First-principles data

formula	space group	case	method	remark	result
monoclinic platinum sesquisulfide	C2/m	Se on the S site (SeS) (site 3 of 3), 1 in 18	GFN1-xTB (tight binding)	-	density of states within about 0.4 eV of the Fermi energy 0.279 states/eV per atom
tetragonal HfPt6Cu	P4/mmm	neutral Pt-on-Cu antisite (PtCu), 32-atom cell	r2SCAN+SOC	-	density of states within about 0.4 eV of the Fermi energy 0.774 states/eV per atom
orthorhombic ordered Al0.6Ga0.4P	Imm2	-	r²SCAN	-	formation energy -0.66 eV/atom
orthorhombic BaMgAuSiGe	C222_1	-	HSE	doubtful: it includes the strain energy of another functional's geometry	formation energy -0.50 eV/atom
Hf2ZnIn	P4/mmm	-	PET-OMAD-S (machine-learned potential)	-	bulk modulus B0 106 GPa
Ta6SbAs8P3	Cm	middle pair	r2SCAN+SOC	-	density of states within about 0.4 eV of the Fermi energy 0.132 states/eV per atom
tetragonal Ru3GeSi2 (110) surface	P4/mmm	4.2 Å film	HSE	doubtful: it includes the strain energy of another functional's geometry	surface energy 1.89 J/m^2
trigonal BaV2F6 (11-20) surface	P-31m	8.3 Å film	HSE	not the ground state	maximum spin magnetic moment on a single atom 2.446 μB
cubic ScAuZnIn (110) surface	F-43m	4.7 Å film	r2SCAN+SOC	doubtful	density of states within about 0.2 eV of the Fermi energy 0.627 states/eV per atom
triclinic Ti4Ir3	P-1	-	GGA-PBEsol	-	density of states within about 0.4 eV of the Fermi energy 0.809 states/eV per atom
tetragonal Cs2VF4	I4/mmm	-	PBEsol+U	not the ground state	maximum spin magnetic moment on a single atom 2.734 μB
orthorhombic Ta2Au (010) surface	Fmmm	10.6 Å film	HSE	-	theoretical electronic band gap 0.00 eV